1. beta-Ga2O3 [C2/m], F on O's site next to N on O's site, in its lowest form at each charge: HSE (remark: not checked against measurements) Ω_rel at q = 0 4.4 Å^3, dE_f/dε for biaxial strain in the (001) plane, tension positive, q = 0 -77 meV/%, strain coefficient of the formation energy for uniaxial stress along [100], tension positive, charge state q = 0 -22 meV/%
2. Nb [Im-3m], H hopping between interstitial positions, highest-energy TS for 3D migration, H neighbors: 5 Nb: r²SCAN (remark: rough, from a coarse k-mesh) Ω_rel 3.2 Å^3
3. AuAl2 [Fm-3m], missing Au atom: r²SCAN point-defect relaxation volume from a 96-site supercell calculation -9.7 Å^3
4. alpha-Al2O3 [R-3c], complex formed by the Cu interstitial and a N dopant on an O site, ground-state structure at each charge state q: HSE (remark: not checked against measurements) ΔV_rel (q = +1, EF = EV) 12.0 Å^3, relaxation volume in charge state +1 with the Fermi level at the conduction band minimum 20.2 Å^3
5. HfSiO4 [I4_1/amd], Sn dopant on a Hf site, ground-state structure at each charge state q: HSEsol (remark: not checked against measurements) ΔV_rel (q = -2, EF = EV) 17.9 Å^3, relaxation volume in charge state -2 with the Fermi level at the conduction band minimum 10.7 Å^3, dE_f/dε_∥ ((001) biaxial strain, tension positive, charge state -2, EF = E_VBM) -358 meV/%, rate of change of formation energy with axial tensile strain, stress applied along [100] only, charge -2, electron chemical potential at the valence band maximum -169 meV/%
6. fluorite-type CoSi2 [Fm-3m], B on Si's site: RPBE (remark: not checked against measurements) Ω_rel -5.8 Å^3, rate of change of formation energy with (001) in-plane biaxial tensile strain 46 meV/%, formation energy change per unit tensile strain under [100] uniaxial stress 14 meV/%
7. W [Im-3m], substitutional Se: r²SCAN point-defect relaxation volume from a 216-site supercell calculation -0.1 Å^3, d_min(defect–W) 2.76 angstrom, Bader charge on the Se point-defect atom -0.74 e
8. 4H-SiC [P63mc], B on Si's site next to interstitial F, in its lowest form at each charge: DD-r²SCAN (remark: the pair may not be bound; not checked against measurements) ΔV_rel (q = -2, EF = EV) 3.4 Å^3, relaxation volume in charge state -2 with the Fermi level at the conduction band minimum 2.5 Å^3, dE_f/dε_∥ ((001) biaxial strain, tension positive, charge state -2, EF = E_VBM) -16 meV/%, rate of change of the formation energy with uniaxial-stress tensile strain along [100], q = -2, Fermi energy at the valence band edge, lowest value over orientations -8 meV/%, strain coefficient of the formation energy (tension positive) for uniaxial loading along [100] with free lateral relaxation, most positive over orientations, charge -2, Fermi level at EV -6 meV/%
9. Si, W interstitial, minimum-energy geometry along the jump path: HSE (remark: the same calculation in r2SCAN missed its lab check) Ω_rel at q = 0 2.4 Å^3
10. monoclinic ZrO2 [P21/c], F on O's site next to interstitial H, in its lowest form at each charge: DD-r²SCAN (remark: the pair may not be bound; not checked against measurements) ΔV_rel (q = +2, EF = EV) -1.1 Å^3, relaxation volume in charge state +2 with the Fermi level at the conduction band minimum -0.4 Å^3, dE_f/dε_∥ ((001) biaxial strain, tension positive, charge state +2, EF = E_VBM) -24 meV/%, rate of change of formation energy with axial tensile strain, stress applied along [100] only, charge +2, electron chemical potential at the valence band maximum 65 meV/%
11. zincblende SiGe, Mn dopant on a Si site, atomically ordered alloy, global-minimum geometry for each charge state q: r²SCAN (remark: not checked against measurements) ΔV_rel (q = -1, EF = EV) 5.0 Å^3, relaxation volume in charge state -1 with the Fermi level at the conduction band minimum 7.8 Å^3, dE_f/dε_∥ ((001) biaxial strain, tension positive, charge state -1, EF = E_VBM) -34 meV/%, rate of change of the formation energy with uniaxial-stress tensile strain along [110], q = -1, Fermi energy at the valence band edge, lowest value over orientations -16 meV/%, strain coefficient of the formation energy (tension positive) for uniaxial loading along [110] with free lateral relaxation, most positive over orientations, charge -1, Fermi level at EV -16 meV/%
12. WC-type TaN, Fe dopant on a Ta site: r²SCAN (remark: not checked against measurements) Ω_rel -2.7 Å^3, local magnetic moment on the solute atom 2.9 μ_B, difference in total spin moment between the defective and perfect supercells, M(defect) − M(perfect) 3.0 μ_B, rate of change of formation energy with (001) in-plane biaxial tensile strain 32 meV/%, formation energy change per unit tensile strain under [100] uniaxial stress 11 meV/%